At the DFT (r2SCAN) level, the Ta-V-Cr compound TaVCr₄ (space group F4̄3m) shows a plasma frequency of 3.89 eV, a rms Fermi velocity of 2.67 ×10⁵ m/s and a resistivity times mean free path of 9.59 ×10⁻¹⁶ Ω m².

At the DFT (r2SCAN) level, the Y-Fe-Al compound Y₃Fe₂Al₄ (space group P1̄) shows a net magnetic moment of 0.5 μB/atom.

According to r2SCAN with spin–orbit coupling, C₁₄H₁₂Cl₃N₅Os (space group C2/c) has a valence spin splitting of 0.00 meV, a valence spin splitting coefficient α of 0.00 eV Å, a conduction spin splitting of 0.00 meV and a conduction spin splitting coefficient α of 0.00 eV Å.

At the r2SCAN+rVV10 level, C₆H₂Br₂Cl₃NO (space group P2₁/c) shows a quadrupole coupling size (N) of 2.48 MHz and a highest NQR line (N) of 2.18 MHz.